{"formula": "PbFe2P4O14", "sg": "P-1, triclinic", "case": "neutral oxygen vacancy (V_O) (site 5 of 7), 42-atom cell, μi = μi(pure element)", "xc": "DFT-HSE06", "remark": "not the ground state", "defect formation energy [eV]": 4.3}
{"formula": "Nb5WCN5", "sg": "Cm, monoclinic", "case": "neutral nitrogen vacancy (V_N) (site 4 of 5), supercell of 36 atoms", "xc": "TASK", "electronic DOS in a window of about ±0.4 eV centered on the Fermi energy [states/eV per atom]": 0.230}
{"formula": "BaMo2O6", "sg": "P-31m, trigonal", "xc": "DFT-PBEsol", "mean atomic volume [A^3/atom]": 15}
{"formula": "Pt2AuCu2Pd3", "sg": "C2/m, monoclinic", "xc": "EAM (force field)", "incompressibility [GPa]": 204}